Simulation summary

Calculations on Sn$_{6}$TeSe$_{3}$S$_{4}$ (P1, No. 1) with r2SCAN (remark: doubtful: it includes the strain energy of another functional's geometry) yield a heat of formation of -0.4 eV per atom.